Calculated properties

orthorhombic Fe5Sb3As (space group Imm2); hybrid DFT (HSE06) (remark: doubtful: it includes the strain energy of another functional's geometry); ΔH_mix relative to Fe5Sb4 (Imm2) and Fe5As4 (Imm2) 21.37 meV/atom
Fe5Sb2As2 (space group Imm2); hybrid DFT (HSE06) (remark: doubtful: it includes the strain energy of another functional's geometry); ΔH_mix relative to Fe5Sb4 (Imm2) and Fe5As4 (Imm2) 37.88 meV/atom